First-principles data

La2Zr3Si4 (P21/c); r²SCAN; mean Bader basin volume (La) 22.3 Å³; mean Bader basin volume (Zr) 16.7 Å³; mean Bader basin volume (Si) 25.3 Å³